DFT results

Q: What does r²SCAN+SOC give for TaPd6Zn (P4/mmm)?
A: The volume is 14.9 Å³/atom.

Q: What does PBEsol give for Sc2AlCo3 (No. 166) (on the lattice of Sc2FeCo3)?
A: The second-order elastic constant C33 is 258.2 GPa, the second-order elastic constant C44 is 47.77 GPa, the VRH Poisson's ratio is 0.341, the polycrystalline longitudinal sound velocity is 6.556 km/s, the transverse acoustic velocity vT in polycrystalline form is 3.217 km/s and the Debye characteristic temperature from elastic data is 456.0 K.